First-principles data

Calculations on GeSb₂S₄ (space group R3̄m, rhombohedral) (ε_biax = +1% in the (0001) plane) with DFT (r2SCAN) yield a DOS near EF (about ±0.2 eV) of 0.369 states/eV per atom. With DFT-PBE, we obtain for HfSnSe₄ (space group Cmmm, orthorhombic) a DOS near EF (about ±0.2 eV) of 0.172 states/eV per atom. Calculations on Mo₃Sn (space group P6₃/mmc, hexagonal) with DFT-PBEsol yield a DOS near EF (about ±0.2 eV) of 0.631 states/eV per atom. With SCAN, we obtain for delta-TiH2 (space group Fm-3m) (+1.2% uniaxial strain along [111]) a DOS near EF (about ±0.2 eV) of 0.506 states/eV per atom, a mean magnitude of the group velocity on the Fermi surface of 1.948 10⁵ m/s, a ΔE vs. the undeformed cell of -0.638 meV atom⁻¹ and a longitudinal stress in uniaxial tension (+) or compression (−) of -1.280 GPa. Calculations on Zr₂NiZnAl₂ (space group C2/m, monoclinic) with optB88-vdW yield a DOS near EF (about ±0.2 eV) of 0.747 states/eV per atom. Calculations on NiAs-type titanium monoselenide with DFT (r2SCAN) yield a DOS near EF (about ±0.2 eV) of 0.645 states/eV per atom and a mean magnitude of the group velocity on the Fermi surface of 2.569 10⁵ m/s. With DFT-PBE, we obtain for Ti₃CN₂ (space group P3̄m1, trigonal) (ε_biax = -0.8% in the (0001) plane) a DOS near EF (about ±0.2 eV) of 0.384 states/eV per atom, a ΔE vs. the undeformed cell of 2.353 meV atom⁻¹ and a mean in-plane stress (negative in compression) of -4.629 GPa. With DFT (r2SCAN), we obtain for WMoSi4 (space group C2/m) a DOS near EF (about ±0.2 eV) of 0.076 states/eV per atom. Calculations on Nb₃Al₅ (space group Pmmm, orthorhombic) with DFT (r2SCAN) yield a DOS near EF (about ±0.2 eV) of 0.490 states/eV per atom. Calculations on AuTe₂I (space group Pmma, orthorhombic) ((010) in-plane biaxial strain of +3%, no out-of-plane cell relaxation) with PBE+D3(BJ) (remark: doubtful) yield a DOS near EF (about ±0.2 eV) of 0.127 states/eV per atom. With PBEsol+SOC, we obtain for TiMoSe2 (space group P-3m1) a DOS near EF (about ±0.2 eV) of 0.783 states/eV per atom and a mean magnitude of the group velocity on the Fermi surface of 3.458 10⁵ m/s. Calculations on HfPtSe4 (space group C2/m) (+3.6% biaxial strain in the (100) plane, other dimensions held) with DFT (LDA) (remark: doubtful) yield a DOS near EF (about ±0.2 eV) of 0.140 states/eV per atom. Calculations on TaTi₃Si₂Ge₂ (space group Pmmm, orthorhombic) (ε_biax = -4.5% in the (100) plane) with DFT-PBE (remark: doubtful: the average over energy may be far from the value at the Fermi level itself, and can even change the other way) yield a DOS near EF (about ±0.2 eV) of 0.606 states/eV per atom. With DFT (LDA), we obtain for TaNbCo₆ (space group P4/mmm, tetragonal) (ε_biax = +1.2% in the (100) plane) a DOS near EF (about ±0.2 eV) of 1.024 states/eV per atom, a ΔE vs. the undeformed cell of 4.435 meV atom⁻¹ and a mean in-plane stress (negative in compression) of 4.867 GPa. Calculations on Sr₂RuNbO₆ (space group P4/mmm, tetragonal) (ε_biax = -4.5% in the (001) plane) with DFT-PBE (remark: doubtful) yield a DOS near EF (about ±0.2 eV) of 0.336 states/eV per atom, a spin polarisation near the Fermi level of -3.70 % and a largest atomic spin magnetic moment of 0.416 Bohr magnetons. Calculations on tin (space group P6₃/mmc, hexagonal) with DFT (LDA) (remark: doubtful) yield a DOS near EF (about ±0.2 eV) of 0.035 states/eV per atom. Calculations on Pt2SSeTe2 (space group Pm) with r2SCAN+rVV10 yield a DOS near EF (about ±0.2 eV) of 0.271 states/eV per atom. With DFT-PBEsol, we obtain for IrPtNi2Si4 (space group Pm) (-2.4% biaxial strain in the (100) plane) a DOS near EF (about ±0.2 eV) of 0.258 states/eV per atom, a ΔE vs. the undeformed cell of 15.95 meV atom⁻¹ and a mean in-plane stress (negative in compression) of -7.949 GPa. Calculations on zinc(II) selenide (space group P6₃/mmc, hexagonal) with WC yield a DOS near EF (about ±0.2 eV) of 0.161 states/eV per atom and a mean magnitude of the group velocity on the Fermi surface of 3.574 10⁵ m/s. Calculations on B2 WMo with DFT (LDA) yield a DOS near EF (about ±0.2 eV) of 0.536 states/eV per atom and a mean magnitude of the group velocity on the Fermi surface of 6.268 10⁵ m/s. Calculations on YAgGe (space group P6̄2m, hexagonal) with DFT-PBEsol (remark: doubtful: the k-mesh, or the interpolation on it, may be too coarse) yield a DOS near EF (about ±0.2 eV) of 0.144 states/eV per atom. With DFT-PBE, we obtain for CaZn2Sb2 (space group P-3m1) (+1.5% biaxial strain in the (0001) plane) a DOS near EF (about ±0.2 eV) of 0.048 states/eV per atom, a ΔE vs. the undeformed cell of 3.399 meV atom⁻¹ and a mean in-plane stress (negative in compression) of 1.362 GPa. Calculations on Ba₃AsBi (space group P6₃/mmc, hexagonal) with PBE+D3(BJ) (remark: doubtful) yield a DOS near EF (about ±0.2 eV) of 0.039 states/eV per atom. With DFT-PBEsol, we obtain for cadmium tin phosphide (space group R3m, rhombohedral) a DOS near EF (about ±0.2 eV) of 0.139 states/eV per atom. Calculations on a 2D form of NbPtS₄ with DFT-PBEsol (remark: doubtful: the average over energy may be far from the value at the Fermi level itself, and can even change the other way) yield a DOS near EF (about ±0.2 eV) of 0.582 states/eV per atom. With DFT (LDA), we obtain for SiTeI₂ (space group C2/m, monoclinic) (remark: doubtful) a DOS near EF (about ±0.2 eV) of 0.283 states/eV per atom. With DFT-PBEsol, we obtain for Sn2SeTe3 (space group Pm) (remark: doubtful) a DOS near EF (about ±0.2 eV) of 0.229 states/eV per atom. Calculations on W₃Mo₂ (space group C2/m, monoclinic) (ε_biax = -1.6% in the (001) plane) with DFT-PBEsol yield a DOS near EF (about ±0.2 eV) of 0.522 states/eV per atom, a ΔE vs. the undeformed cell of 14.97 meV atom⁻¹ and a mean in-plane stress (negative in compression) of -9.595 GPa. With PBEsol+SOC, we obtain for YSi2 (space group P6/mmm) (+1% biaxial strain in the (0001) plane) a DOS near EF (about ±0.2 eV) of 0.608 states/eV per atom. Calculations on Pd₄GeSi₃ (space group Pm, monoclinic) (ε_biax = -2% in the (010) plane) with DFT-PBE yield a DOS near EF (about ±0.2 eV) of 0.242 states/eV per atom, a ΔE vs. the undeformed cell of 5.271 meV atom⁻¹ and a mean in-plane stress (negative in compression) of -2.998 GPa. With DFT-PBE, we obtain for Fe₃Ni₄ (space group C2/m, monoclinic) ((100) in-plane biaxial strain of -3%, no out-of-plane cell relaxation) a DOS near EF (about ±0.2 eV) of 0.934 states/eV per atom, a spin polarisation near the Fermi level of -59.34 %, a largest atomic spin magnetic moment of 2.570 Bohr magnetons, a ΔE vs. the undeformed cell of 30.92 meV atom⁻¹ and a mean in-plane stress (negative in compression) of -15.90 GPa. Calculations on NbW₂C₃ (space group P6̄2m, hexagonal) (at p = 10 GPa) with r2SCAN+rVV10 yield a DOS near EF (about ±0.2 eV) of 0.390 states/eV per atom.